Relaxed structures from a DFT study of the aqueous cleavage of the Y-O bond of Y(OH)2(H2O)-OY(OH)2(H2O) (a cluster model of Y2O3) by HF; 3 further explicit waters

They can include metastable forms and fragments. Learned potentials proposed many of the starting structures.

An intermediate (1 F, 15 H, 10 O and 2 Y atoms, singlet), relaxed in B3LYP-D4 in a continuum of water:
28
pbc="F F F"
O -0.588 1.677 -1.59
Y -1.682 0.189 -0.041
O -1.553 -1.615 1.261
O -3.242 1.316 0.927
O 0.076 0.976 1.136
Y 2.111 0.064 0.488
O 1.922 1.741 -0.978
O 1.006 -1.725 1.691
O 1.826 -1.429 -1.157
F 4.243 -0.053 0.519
O 2.642 0.951 2.717
O -3.367 -0.109 -1.784
O -0.688 -1.373 -1.589
H -0.707 1.528 -2.54
H -0.011 -1.726 1.553
H -1.018 -2.281 -1.518
H -4.186 1.451 0.784
H 2.535 1.788 -1.724
H 1.303 -2.618 1.462
H 0.127 1.943 1.127
H 2.293 -1.251 -1.985
H 0.425 1.725 -1.423
H 3.452 0.683 3.179
H 1.947 0.97 3.394
H -4.081 0.542 -1.881
H -3.099 -0.345 -2.686
H 0.337 -1.431 -1.449
H -2.022 -1.587 2.107

The products' complex (1 F, 15 H, 10 O and 2 Y atoms, singlet), relaxed in B3LYP-D4 in a continuum of water:
28
pbc="F F F"
O -2.452 0.916 0.392
Y -1.026 0.384 2.005
O 1.076 -0.675 2.274
O -1.949 0.694 3.912
O 0.224 2.115 1.423
Y 0.759 -0.71 -1.63
O -1.093 0.797 -1.778
O -0.923 -2.072 -1.105
O 1.905 -1.598 0.062
F 1.554 -2.018 -3.102
O 1.616 1.262 -0.556
O 1.354 0.766 -3.512
O -1.504 -1.836 1.345
H -3.283 0.428 0.305
H 1.448 -1.076 1.386
H 1.962 -2.563 0.096
H -1.863 1.434 4.527
H -0.892 1.709 -2.034
H -1.735 -2.025 -1.627
H -0.207 2.951 1.199
H -1.047 -2.543 1.825
H -1.674 0.857 -0.928
H 1.074 1.637 0.235
H 2.527 1.181 -0.237
H 2.007 0.412 -4.136
H 1.643 1.671 -3.315
H -1.283 -1.978 0.334
H 1.784 -0.123 2.638
